Calculations on substitutional Er in diamond (C) (q = -1, defect density 1×10²⁰ cm⁻³, without phonon-carrier scattering) with PBEsol (partly with r2SCAN force constants) + T-matrix and Boltzmann transport (remark: the same calculation in r2SCAN missed its lab check on dopants that give free carriers; from a small supercell, whose images affect the defect strongly) yield a lattice thermal conductivity at 300 K with defect scattering from the mass difference only of 500 W/mK and a lattice thermal conductivity at 300 K with defect scattering from force-constant changes only of 481 W/mK.